Calculated properties

crystal  case  theory  remark  result
freestanding ZrO2 membrane with (-111) faces and 5 cation layers, derived from the monoclinic P21/c polymorph  1 O removed per 44 Å² of each surface, with 2 F added in place of each  PBEsol on r2SCAN+rVV10 geometries  not checked against measurements  surface energy (mean of both faces, relative to the crystal and free HF and H2O at 0 K) 0.3 J/m2; energy relative to the bulk monoclinic (P21/c) phase and free HF and H2O at 0 K 81.2 meV per cation; energy change from the bare film (per O replaced by 2 F, taking up HF and giving off H2O, negative if favorable) -2.185 eV; magnitude of the difference between its faces' vacuum levels 0.00 eV
freestanding HfO2 membrane with (001) faces and 6 cation layers, derived from the monoclinic P21/c polymorph  2 O removed per 26 Å² of each surface, with 2 F added in place of each  one-shot HSE06 on r2SCAN+rVV10 orbitals and geometries  not checked against measurements  surface energy (mean of both faces, relative to the crystal and free HF and H2O at 0 K) -1.0 J/m2; energy relative to the bulk monoclinic (P21/c) phase and free HF and H2O at 0 K -263.1 meV per cation; energy change from the bare film (per O replaced by 2 F, taking up HF and giving off H2O, negative if favorable) -2.119 eV; change in ionisation energy from the bare film (from the bulk band edge, mean of both faces) 1.71 eV
Pca2_1 Hf0.5Zr0.5O2 (011) slab in vacuum (6 cation layers)  polar along c, Hf and Zr ordered in alternate layers, positive face with 3 adsorbed H2O minus 1 H⁺, negative face with 3 adsorbed H2O plus 1 H⁺, all per 37 Å²  HSE06 on r2SCAN+rVV10 geometries  not checked against measurements  surface energy (mean of both faces, relative to the crystal and free H2O at 0 K) -0.1 J/m2; energy relative to the bulk monoclinic (P21/c) phase and free H2O at 0 K 33.5 meV per cation; energy of the crystal that it was cut from relative to the bulk monoclinic (P21/c) phase 66.5 meV per cation; energy change from the bare film (per cell, taking up H2O, negative if favorable) -8.461 eV